CH$_2$NH$_2$* → CH$_2$NH* + H* on Al/Cu-terminated θ-CuAl$_2$(101) | optB88-vdW//rev-vdW-DF2 (remark: the same calculation in rev-vdW-DF2 missed its lab check) | activation barrier from the adsorbed reactant: 1.15 eV
the reaction Ni(CO)4* → Ni(CO)3* + CO* on Ni/Si-terminated NiSi(111) precovered with 2.6 N(CH3)2 per nm², 1.16 nm² cell | rev-vdW-DF2 (remark: this method missed its lab check on clean surfaces' barriers; the layer rearranges into a higher form than its reference, and a lower one may exist) | activation barrier from the adsorbed reactant: 0.28 eV
Al–Cl bond cleavage (Al(CH$_3$CH(CH$_2$)CH$_3$)2Cl* → Al(CH$_3$CH(CH$_2$)CH$_3$)2* + Cl*) on the Al/Ru termination of RuAl(110) | RPBE//rev-vdW-DF2 | activation barrier from the adsorbed reactant: 0.37 eV | energy of the transition state relative to the gas-phase reactant: -0.17 eV
the reaction (CH3)2NNH2* → CH3N(CH2)NH2* + H* on Mo(110) precovered with 3.6 PF3 per nm², 1.12 nm² cell | optB88-vdW//rev-vdW-DF2 (remark: the same calculation in rev-vdW-DF2 missed its lab check on clean surfaces' barriers) | activation barrier from the adsorbed reactant: 0.72 eV | energy of the transition state less that on the clean surface, both relative to the gas: -0.39 eV
the reaction Ru(hfac)2(CO)2* → Ru(hfac)2(CO)* + CO* on Ru(0001) precovered with 13.2 Al per nm², 1.59 nm² cell, hfac: hexafluoroacetylacetonate | rev-vdW-DF2 (remark: this method missed its lab check on clean surfaces' barriers; the surface itself rearranges; an adsorbed state may be short-lived; the search may have missed a lower arrangement of the layer) | activation barrier from the adsorbed reactant: 0.22 eV
splitting of surface-bound SiH$_4$ into adsorbed SiH$_3$ and one hydrogen adatom on the silicon-terminated (112) face of tetragonal MoSi$_2$ precovered with 6.5 iodine atoms per square nanometer, 1.24 nm² surface supercell | rev-vdW-DF2 (remark: this method missed its lab check on clean surfaces' barriers; the surface itself rearranges; the layer has a lower arrangement that the search missed) | activation barrier from the adsorbed reactant: 1.20 eV
the reaction Zr(C2H4)Cp2Cl* → ZrCp2Cl* + C2H4* on Al-terminated D023-ZrAl3(110) | r2SCAN+rVV10//rev-vdW-DF2 (remark: the same calculation in rev-vdW-DF2 missed its lab check; a lower path, on which other bonds change too, may exist; the barrier may be far too high, as the path may not begin at the reactant's lowest pose) | activation barrier from the adsorbed reactant: 0.71 eV
the reaction Hf(CH3O)(MeCp)2(CH3)* → Hf(cyclo[C(CH2)CHCHCHCH])(CH3O)(MeCp)(CH3)* + H* on Hf/N-terminated HfN(100) | r2SCAN+rVV10//rev-vdW-DF2 (remark: the same calculation in rev-vdW-DF2 missed its lab check) | activation barrier from the adsorbed reactant: 1.08 eV | energy of the transition state relative to the gas-phase reactant: -1.77 eV
reaction Si2Cl6* → 2 SiCl3* on Si-terminated CoSi2(111) precovered with 0.7 iPr-dad per nm², 1.49 nm² cell, iPr-dad: 1,4-diisopropyl-1,4-diazabutadiene | optB88-vdW//rev-vdW-DF2 (remark: the same calculation in rev-vdW-DF2 missed its lab check on clean surfaces' barriers; only an estimate, as no saddle converged) | activation barrier from the adsorbed reactant: 1.21 eV | energy of the transition state relative to the gas-phase reactant: 0.30 eV
elementary step CHCHCH* + * → CHCHC* + H* on Rh(100) | RPBE//rev-vdW-DF2 | activation barrier from the adsorbed reactant: 0.91 eV
reaction AlH(CH3)2* → Al(CH3)2* + H* on Al-terminated γ-TiAl(110) precovered with 8.8 Cl per nm², 1.37 nm² surface supercell | r2SCAN+rVV10//rev-vdW-DF2 (remark: the same calculation in rev-vdW-DF2 missed its lab check on clean surfaces' barriers; the surface itself rearranges; the layer rearranges into a lower form than its reference; it may split as it lands; the layer has a lower arrangement that the search missed; counts from the reactant's rearranged layer; the top may be too high, as its layer is in a higher form than the reactant's; the search may have missed a lower arrangement of the layer; may include a further rebuilding of the surface; the layer is metastable; the slab's lower magnetic state isn't used) | activation barrier from the adsorbed reactant: 0.65 eV
elementary step Al(CH$_3$)$_2$F* + * → Al(CH$_3$)F* + CH$_3$* on Al-terminated Ni$_2$Al$_3$(10$\bar{1}$1) | optB88-vdW//rev-vdW-DF2 (remark: the same calculation in rev-vdW-DF2 missed its lab check) | activation barrier from the adsorbed reactant: 0.31 eV | energy of the transition state relative to the gas-phase reactant: -1.51 eV
reaction SiH$_2$Cl$_2$* → SiH$_2$Cl* + Cl* on Ni-terminated δ-Ni$_2$Si(100) (axes b < a < c) precovered with 2.9 CH$_2$CHCH$_2$ per nm², 1.05 nm² surface supercell | optB88-vdW//rev-vdW-DF2 (remark: the same calculation in rev-vdW-DF2 missed its lab check on clean surfaces' barriers; the layer rearranges into a higher form than its reference, and a lower one may exist) | activation barrier from the adsorbed reactant: 0.99 eV | reverse activation barrier from the separately adsorbed products: 1.22 eV | energy of the transition state relative to the gas-phase reactant: -0.21 eV | energy of the transition state less that on the clean surface, both relative to the gas: 0.91 eV
reaction Ti(N(CH3)2)3(Cp)* → Ti(CH3NCH2)(N(CH3)2)2(Cp)* + H* on Si/Ti-terminated C54-TiSi2(131) (axes a < b < c) | r2SCAN+rVV10//rev-vdW-DF2 (remark: the same calculation in rev-vdW-DF2 missed its lab check; an adsorbate's ring lies on the surface, and has nearly left its metal; the barrier may be too low, as DFT didn't follow the whole path) | activation barrier from the adsorbed reactant: 1.10 eV
Ir(100): cyclo[CCHCHCH(O)CHCH]* → cyclo[CCCHCH(O)CHCH]* + H* | optB88-vdW//rev-vdW-DF2 (remark: the same calculation in rev-vdW-DF2 missed its lab check) | activation barrier from the adsorbed reactant: 0.63 eV
MoBr$_4$* → MoBr$_3$* + Br* on Cl-precovered, Si-terminated Mo$_3$Si(110) (7.4 Cl/nm²), 1.35 nm² surface supercell | RPBE//rev-vdW-DF2 (remark: the layer rearranges into a higher form than its reference, and a lower one may exist; the reactant is unbound in this method, so this means little) | activation barrier from the adsorbed reactant: 0.21 eV